Computed values

monoclinic ZrO₂ in P2₁/c, monoclinic, complex formed by Ca on the Zr site and F on the O site, charge 0, spin 1/2, on the O site with 3 Zr at a mean 2.09 Å, about C1 symmetry, nucleus: Zr with 7 O at 2.04 to 2.35 Å, 2.06 Å from the atom with the most spin
functional: DD-PBE0 on HSE06 geometries
remark: this charge is never the stable one; the isotropic part is numerically unsure by about 3 MHz; the isotropic part lacks core polarization
isotropic ⁹¹Zr HFCC: 15.6 MHz